Simulation summary

Crystal; Space group; System; Method; Remark; Result
amorphous carbon-doped silicon oxide (SiCOH) with a methyl/Si molar ratio of unity (represented by Si₂₂C₂₂O₃₃H₆₆); -; one Cl2 molecule, at one cell's bottleneck, centred 1.19 Å from the nearest atom of the undisturbed glass, closest contact Cl to H 2.64 Å; transition-state theory on r2SCAN+rVV10; "not checked against measurements; the glass is a bond-switching model; for the intact gas, which may also react with the glass; what the saddle joins is unconfirmed; the barrier is only a lower bound for its path; one of the path's saddles is unconfirmed, so the barrier may be too low; a lower path may be missing; uncertain by an order of magnitude or more; a real film may be far more permeable"; "log10 P at 25 °C for that cell (dilute-gas permeability P in mol/(m·s·Pa)) -21.4; log10 P at 200 °C for that cell (dilute-gas permeability P in mol/(m·s·Pa)) -19.2; log10 P at 400 °C for that cell (dilute-gas permeability P in mol/(m·s·Pa)) -18.0"
cubic Y2O3; Ia-3; Ca on Y's site next to F on O's site, charge -1, spin 1/2, on the Y site with 6 O at a mean 2.28 Å, about C1 symmetry, nucleus: Y with 6 O at 2.24 to 2.38 Å, 3.82 Å from the atom with the most spin; PBEsol on HSE06 geometries; -; local spin population from Voronoi analysis 0.125 electrons
one-layer-thick 2D WSe₂; -; one impact of a neutral 15 eV Ar atom, incident along the normal, aimed at a point 0.1 Å from the highest W atom, on a line that passes 1.84 Å from Se at the top and 1.87 Å from Se at the top, slab at 0 K, at the moment of the greatest force on the projectile; r²SCAN; "not checked against measurements; one trajectory, not a mean"; potential energy relative to the slab at rest and the projectile at infinity 11.22 eV
ZnO in the flat-layer P6_3/mmc-type hexagonal structure (planarity imposed), 4.17% of cation sites occupied by Mn; -; stress-free, one quasi-random Zn46Mn2O48 cell; r2SCAN+rVV10; "not checked against measurements; a structure has almost no gap, so the k-mesh may be too coarse"; energy difference from the wurtzite phase, E − E_wurtzite 103.6 meV per formula unit
Mo(PF3)6 adsorbed on Si-terminated tetragonal MoSi2(112) precovered with 1.2 N(CH3)2 per nm²; -; 1.65 nm² cell; rev-vdW-DF2; -; "net atoms-in-molecules (AIM) charge of the adsorbate -0.14 e; adsorbate-induced work function change 0.14 eV; highest harmonic vibrational frequency of the adsorbate 908 cm⁻¹"
BN; F4̄3m, No. 216; C_B–Mg_B, charge 0; r²SCAN; such values missed their lab check; "initial-state N 1s BE shift vs. pristine bulk (one atom, 1.0 Å from defect center) -0.23 eV; mean initial-state N 1s binding energy shift of 2 atoms at 2.0 Å from the defect centre, relative to the pristine crystal 1.29 eV; mean initial-state N 1s binding energy shift of 2 atoms at 2.2 Å from the defect centre, relative to the pristine crystal -1.67 eV; initial-state N 1s BE shift vs. pristine bulk (one atom, 2.7 Å from defect center) 1.25 eV; initial-state N 1s BE shift vs. pristine bulk (one atom, 3.0 Å from defect center) -1.79 eV"
Na-substituted perovskite KTaO₃ (1 Na on K sites per 8 formula units); -; stress-free, space group Pm-3m, pseudocubic axes a ≤ b ≤ c; LDA; "the same calculation in r2SCAN+rVV10 missed its lab check; the soft mode is very sensitive to the pseudopotentials"; "soft phonon frequency for polarization along a 72 cm⁻¹; b-axis soft-mode frequency 72 cm⁻¹; soft TO mode frequency for E ∥ c 72 cm⁻¹; fraction of the a-axis ionic permittivity due to the soft mode 0.61; fraction of the b-axis ionic permittivity due to the soft mode 0.61; fractional soft-mode contribution to ε_ion along c 0.61"
monoclinic HfO₂; -; point defect Hg_Hf, charge -3, spin 1/2, about C1 symmetry, nucleus: O with 3 Hf at 2.06 to 2.12 Å, 2.39 Å from the atom with the most spin; HSE06; this charge is never the stable one; atomic p spin population ρp (PAW sphere) 0.036 electrons
a-Ga-Zn-O (cation ratio Ga:Zn = 1:1); -; "Zn atom (bonded to 5 O; to 4 O without the defect; 3.97 Å from the defect) at interstitial H (charge -1; as H on metal; nearest metals Zn at 1.6 Å, Zn at 1.7 Å, Ga at 3.2 Å, Ga at 3.2 Å and Ga at 3.5 Å)"; HSE06 on r2SCAN geometries; "such values missed their lab check; a learned potential made the glass; usually not the lowest form at this charge; includes a lasting rearrangement of the glass"; QCC C_Q for Zn-67 -21.7 MHz
α-quartz SiO₂; P3₂21, No. 154; Zr_Si–V_Si, net spin 0 μB at charge 0 and 1 μB at charge -1; DD-r2SCAN; "a lower electronic state was found; one vibration describes it poorly; such values missed their lab check"; "dimensionless Huang–Rhys coupling constant S for the defect relaxing in charge state 0 from its charge -1 geometry 76; ħω_eff, charge state q = 0, along the 0/-1 configuration coordinate 42 meV; dimensionless Huang–Rhys coupling constant S for the defect relaxing in charge state -1 from its charge 0 geometry 220; ħω_eff, charge state q = -1, along the 0/-1 configuration coordinate 26 meV"
Ir substituting for one N atom in the outermost layer of the TiN(100) surface; -; Ir relaxes off the site; rev-vdW-DF2; run without spin, though it may be magnetic; "Ir z-coordinate relative to the top atoms of the clean slab (positive towards vacuum) 1.11 angstrom; off-site displacement of Ir 1.11 angstrom; shortest d(Ir–Ti) 2.54 angstrom; net Bader charge of Ir -1.28 e; maximum displacement of the host atoms 0.12 angstrom"
amorphous InGaZnO4; -; "O atom (neighbours Zn at 1.95 Å (which has 5 O), Ga at 2.06 Å (5 O), In at 2.10 Å (5 O), In at 2.21 Å (6 O); 2.57 Å from the defect) at an O vacancy with one H 2.9 Å away (charge 0; as H on metal; the missing O was bonded to 3 In and 1 Ga; the metals nearest to the vacant site are In at 1.8 Å, In at 2.2 Å, Ga at 2.2 Å, In at 3.4 Å and In at 3.6 Å)"; HSE06 on r2SCAN geometries; "not checked against measurements; a learned potential made the glass; it may ionize in a larger cell; this form is never the stable one in HSE06"; "Fermi contact coupling A_iso of ¹⁷O -30.1 MHz; oxygen-17 principal hyperfine parameter A of smallest magnitude -20.0 MHz; intermediate-magnitude principal component of the oxygen-17 hyperfine interaction -20.5 MHz; principal ¹⁷O HFCC (largest in magnitude) -49.9 MHz"